Formula; Space group; Theory; Result; experimental value
orthorhombic perovskite strontium tin oxide; Pnma; G0W0 from r²SCAN; calculated Eg (G0W0) 4.20 eV; band gap = 4.16 eV
cubic elpasolite cesium sodium yttrium fluoride; -; r2SCAN; K0 38 GPa; -
NaSn(HPO₄)F; Pnma; r²SCAN+rVV10; total magnetic moment per atom 0.0 μB per atom; -
Cu₇Au₃; C2/m; r2SCAN; ΔE_F* (r2SCAN) -0.429 eV; -
Ga₁₄AlTiO₂₄; P1; r2SCAN; K0 181 GPa; -
KLaSiSe₄; P2₁; HSE06; calculated Eg 3.1 eV; -
CdAlBiTe; R3m; evGW0; calculated Eg 0.8 eV; -
Tl₃LaO₆; Ia-3; r2SCAN; formation enthalpy -1.4 eV/atom; -